DFT results

Task: estimate the SCAN result for tetragonal Fe4Mn [I4/mmm, tetragonal].
Answer: DOS near EF (about ±0.2 eV) 0.827 states/eV per atom, spin polarization around the Fermi energy -49.98 % and max. atomic spin moment ms 3.012 μB